ordered In₀.₅Al₁.₅NAs (Cmm2)
functional: PBEsol
density of states within about 0.2 eV of the Fermi level: 0.226 states/eV per atom